low-density a-InGaZnO₄ (ρ = 4.75 g/cm³), O atom (bonded to 2 Ga; to 1 In and 2 Ga without the defect; 3.52 Å from the defect) at an O vacancy (charge 0; the missing O was bonded to 2 In and 1 Ga; nearest metals Ga at 1.9 Å, In at 1.9 Å, In at 2.4 Å, Zn at 3.3 Å and Zn at 3.4 Å)
functional: HSE06 on r2SCAN geometries
remark: such values missed their lab check; a learned potential made the glass; the structure isn't a minimum in HSE06
C_Q (e²qQ/h) of ¹⁷O: -4.76 MHz

amorphous In-Ga-Zn-O (In:Ga:Zn = 2:1:1), O atom (bonded to 1 In and 2 Ga; 3.46 Å from the defect) at an O vacancy (charge 0; the missing O was bonded to 3 In and 1 Ga; nearest metals In at 1.8 Å, Ga at 1.9 Å, In at 2.6 Å, In at 3.4 Å and In at 3.6 Å)
functional: DFT-r2SCAN
remark: such values missed their lab check; a learned potential made the glass
C_Q (e²qQ/h) of ¹⁷O: 5.76 MHz
EFG asymmetry parameter η: 0.31